Calculated properties

formula; space group; functional; E_above_hull [meV per atom]; density ρ [g/cm³]
F4LiV; P2/c, no. 13; r2SCAN+U; 9; 3.47